According to ωB97M-V/SMD//B3LYP-D4, the second intermediate in the aqueous cleavage of the Ge-N bond of GeF3-NHGe(OH)3 (a cluster model of the oxidised surface of a nitride of Ge) by OH⁻ (3 further explicit waters, etchant at 1 mol/L, associative path; at this point: adduct) has a bond order (Wiberg) of the Ge–N linkage to the departing fragment of 0.77, a q_IAO(central Ge) of 1.81 e, an IAO-derived partial atomic charge on the N being displaced of -1.08 e and a Wiberg bond index of the newly formed Ge–O bond of 0.72. At the r2SCAN-D4/SMD//B3LYP-D4 level, the aqueous reaction of water with the SiGe model cluster GeF3-SiH3 that breaks the Ge–Si bond (extra explicit H2O: 3, medium: pure water, mechanism: associative) (remark: this method missed its lab check) shows a Gibbs free energy of the first transition state (Ge-O bond formation and 2 H transfers) relative to the separated reactants at 25 °C of 49.6 kJ/mol, a Gibbs free energy of the intermediate (adduct) relative to the separated reactants at 25 °C of 0.4 kJ/mol, a Gibbs free energy ΔG at 25 °C of the second transition state, in which the Ge–Si bond breaks and H is transferred, referenced to infinitely separated reactants of 156.6 kJ/mol and a Gibbs free energy change from the separated reactants to the product complex at 25 °C of -16.1 kJ/mol. At the r2SCAN ΔSCF level, an O atom (neighbours Ga at 2.02 Å (which has 4 O), In at 2.10 Å (5 O), Ga at 2.20 Å (5 O), In at 2.23 Å (5 O); 2.4 Å from the defect) at an O vacancy (charge 0; the missing O was bonded to 3 In and 1 Ga; nearest metals Ga at 1.8 Å, In at 2.0 Å, In at 2.0 Å, In at 2.8 Å and In at 3.6 Å) in amorphous In-Ga mixed oxide with a molar In-to-Ga ratio of 1:2 (remark: not checked against measurements; a learned potential made the glass) shows an O 1s BE shift vs. mean O BE of the defect-free film of 0.22 eV. According to HSE06 on r2SCAN geometries, a Zn atom (bonded to 5 O; 3.44 Å from the defect) at an O vacancy holding one H (charge +1; as H on metal; the missing O was bonded to 2 Ga and 1 Zn; nearest metals Ga at 1.9 Å, Ga at 1.9 Å, Zn at 2.3 Å, Zn at 3.6 Å and Zn at 3.7 Å) in amorphous In-Ga-Zn oxide (In:Ga:Zn = 1:4:1) (remark: such values missed their lab check; a learned potential made the glass) has a nuclear quadrupole coupling constant C_Q of ⁶⁷Zn of 24.2 MHz. According to HISS, germanium on a lattice site adjacent to sulfur on a lattice site (Ge_Si–S_Si) in diamond cubic Si (space group Fd-3m, cubic) (M_tot = 0 μ_B at q = +2, M_tot = 1 μ_B at q = +1) (remark: such values missed their lab check) has an Eem for electron capture at q = +2 (vertical, if radiative) of 0.58 eV, a vertical absorption energy for exciting an electron from the defect at charge +1 to the conduction band of 0.98 eV, a vertical transition energy for radiative hole capture, initial charge state +1 of 0.43 eV and a vertical hole photoionization energy of the defect in charge state +2 of 0.84 eV. At the r2SCAN level, an As dangling bond (backed by two Ga and one As) with added OH near the interface of Al2O3 on As-terminated GaAs(001) (1.2 Å into GaAs from its As-terminated (001) underside, which forms interface 2 with Al2O3) (remark: one site in one model; one charge is only metastable; a lower structure may be missing; the passivant also bonds to other atoms; the passivant doesn't stay bonded at the defect; the defect moves or rebonds away from this site; a nearby site is lower; a lower state of another sort isn't counted; its depth differs with its charge; the same calculation in HSE06 missed its lab check) shows a thermodynamic charge transition level ε(-1/-2) referenced to the GaAs valence band maximum of -1.31 eV. According to r2SCAN, vacancy-mediated chromium diffusion in NiSi2 (space group Fm-3m, cubic) (replacing nickel, with a nickel-site vacancy as its partner) has a Bader charge on Cr in the most stable configuration of 0.06 e, a magnetic moment of Cr in the lowest-energy state of 0 μ_B, a ground-state relaxation volume of -8.1 Å^3 and a shortest Cr-Si distance in the lowest-energy state of 2.32 Å. At the PBEsol level, zinc impurity at the CSL Σ3 (111)[1-10] symmetric tilt boundary in face-centred cubic iridium (one impurity atom per 0.77 nm²) (remark: only its sign in r2SCAN was checked against measurements) shows a solute-induced change in the work of separation per solute atom in the Rice-Wang model, lowest-energy site on either fracture surface (negative = embrittling) of -0.49 eV. According to RPBE//r2SCAN+rVV10, the reaction H2O(g) → O(surface) + H2(g) on diamond(100)-(2×1), with one H on each dimer atom, after adsorbing 2.0 O per nm² (1.01 nm² supercell) (remark: r2SCAN+rVV10 missed its lab check on metals; a rebuilt layer, which a real surface needn't reach) has an average reaction energy from zero to this coverage of 1.12 eV. At the ωB97M-V/SMD//B3LYP-D4 level, intermediate II of the aqueous-phase hydrolysis of Ge–O in Ge(OH)–OGeOH (GeO cluster) (3 further explicit waters, in pure water, associative path; at this point: adduct) shows a bond order (Wiberg) of the Ge–O linkage to the departing fragment of 0.44, a q_IAO(central Ge) of 0.84 e and an IAO-derived partial atomic charge on the O being displaced of -0.77 e. According to r2SCAN+rVV10, the reaction B-O + CH3OH → B-OCH3 + H-O of one molecule with one B-O bond in BPSG (Si28B6P4O75 model, Si:B:P = 14:3:2) (one site chosen for a low-lying TS, bond length 1.38 Å, attacked B neighbors: 3 O, leaving O neighbors: 1 B + 1 Si, B–O–Si angle: 127°) (remark: this method missed its lab check on reaction energies; the glass is a bond-switching model) has a reaction energy ΔE referenced to the isolated molecule and the bare glass, negative if favorable of -0.69 eV. At the r2SCAN+rVV10 level, the reaction Y-O + HBr → Y-Br + H-O of one molecule with one Y-O bond in a-Y2O3 (one representative 2.21 Å bond, the attacked yttrium having 6 O neighbours and the leaving O having 4 Y neighbours at 100°, 104° and 123° from the bond, in the reacted configuration) (remark: a learned potential made the glass; other bonds change too; the molecule falls apart with no barrier; the attacked bond doesn't fully break) shows a distance between the attacked Y and the leaving O of 2.40 Å, a distance from the molecule-derived Br to the attacked Y site of 2.86 Å, a Br–H distance (Br from the molecule, H the transferred atom) of 4.50 Å and a distance d(O–H) between the leaving and transferred atoms of 1.00 Å. According to PBEsol on HSE06 geometries, N on O's site next to N on O's site in HfZrO4 (space group Pc) (polar orthorhombic phase, Hf and Zr in alternate (001) planes, charge +1, spin 1/2, on the O site with 1 Hf and 2 Zr at a mean 2.11 Å and the O site with 1 Hf and 2 Zr at a mean 2.11 Å, about C1 symmetry, nucleus: Zr with 6 O at 2.11 to 2.34 Å and 1 N at 2.19 Å, 3.03 Å from the atom with the most spin) (remark: the isotropic part is numerically unsure by about 3 MHz; the isotropic part lacks core polarization) has an isotropic ⁹¹Zr HFCC of -58.1 MHz. At the LAK on r2SCAN geometries level, a Zn atom (bonded to 5 O; 2.99 Å from the defect) at an O vacancy with one H 3.6 Å away (charge -1; as H on metal; the missing O was bonded to 3 In and 1 Ga; the metals nearest to the vacant site are Zn at 1.5 Å, Ga at 1.6 Å, In at 2.5 Å, Zn at 2.8 Å and Zn at 3.5 Å) in a-InGaZnO (In:Ga:Zn = 3:1:2) (remark: such values missed their lab check; a learned potential made the glass; it may ionize in a larger cell; metals trap two of the electrons, and in HSE06 such forms are almost never as stable as charge +1) shows a nuclear quadrupole coupling constant C_Q of ⁶⁷Zn of -17.9 MHz. According to PBEsol ΔSCF on r2SCAN+rVV10 geometries, a C atom (in C3H9ClSbSiTe; bonded to 3 H and Si; one of 3 alike) of the adsorbed product of the step O-SbCl2* + Te(SiMe3)2 → O-SbCl(Te(SiMe3))* + SiMe3Cl (earlier: SbCl3 binds at O-H and loses Cl as HCl) on α-cristobalite SiO2(101) surface with 4.9 single silanol groups per nm² (at a coverage of 0.61/nm²) (remark: not checked against measurements; the product may have lower forms; less sure, as electrons probably drifted into a level that the hole pulls down) has a core-level C 1s binding-energy shift (relative to C bonded to 3 H and Si in gaseous Te(SiMe3)2) of -0.31 eV. At the r2SCAN level, a self-supporting film (orientation (110), thickness 1.12 nm) of W (space group Im-3m, cubic) (thickness: 5 atomic layers, adsorbate: F (ordered, top side only), coverage: 7 atoms/nm²) (remark: not checked against measurements) shows a surface binding energy per adsorbed F atom with respect to ½ F2 (negative if favourable, not ZPE-corrected) of -4.10 eV.